crystal & space group & system & method & remark & result \\
\hline
diamond cubic Si & - & As–Si defect pair (As$_{Si}$–Si$_{i}$), charge state +1 & r2SCAN meta-GGA & such values missed their lab check; one k-point can split like atoms by about 0.3 eV; the frozen core may make Si's shifts 10 to 20% too large & Si 2p binding energy shift relative to defect-free bulk in the initial-state approximation (single atom 1.3 Å from the defect centre) 0.97 eV; Si 2p binding energy shift relative to defect-free bulk in the initial-state approximation (single atom 2.3 Å from the defect centre) 1.06 eV; Si 2p binding energy shift relative to defect-free bulk in the initial-state approximation (single atom 2.4 Å from the defect centre) 1.03 eV; Si 2p binding energy shift relative to defect-free bulk in the initial-state approximation (single atom 2.8 Å from the defect centre) 0.17 eV; Si 2p binding energy shift relative to defect-free bulk in the initial-state approximation (single atom 3.0 Å from the defect centre) 0.61 eV; silicon 2p initial-state core-level shift (CLS) in binding energy with respect to the pristine crystal, for the one atom with the lower value among 2 inequivalent types 3.5 Å from the center of the defect 0.56 eV \\
α-quartz O$_{2}$Si & P3$_{2}$21 & As–Zr defect pair (AsSi–ZrSi), charge state +1 & r2SCAN meta-GGA & such values missed their lab check & Si 2p binding energy shift relative to defect-free bulk in the initial-state approximation (single atom 4.3 Å from the defect centre) 0.39 eV; Si 2p binding energy shift relative to defect-free bulk in the initial-state approximation (single atom 4.6 Å from the defect centre) 1.12 eV; O 1s binding energy shift relative to defect-free bulk in the initial-state approximation (single atom 5.0 Å from the defect centre) 0.83 eV \\
beta-N$_{4}$Si$_{3}$ & - & vanadium replacing Si, charge state +1 & r2SCAN meta-GGA & such values missed their lab check; the frozen core may make Si's shifts 10 to 20% too large & mean Si 2p BE shift vs. defect-free bulk in the initial-state approximation (2 atoms 3.0 Å from the defect centre, lower-valued of 2 groups at this distance) 0.55 eV; initial-state Si 2p core-level binding energy shift relative to the pristine crystal for an atom 3.0 Å from the defect center (higher value of 2 inequivalent site types at that distance) 0.62 eV; silicon 2p initial-state core-level shift (CLS) in binding energy with respect to the pristine crystal, for the one atom with the lower value among 2 inequivalent types 3.1 Å from the center of the defect 0.55 eV; average initial-state Si 2p core-level shift (CLS, binding-energy scale) from pristine bulk for 4 atoms in the shell 3.1 Å from the defect center, higher in value of the shell's 2 environments 0.63 eV \\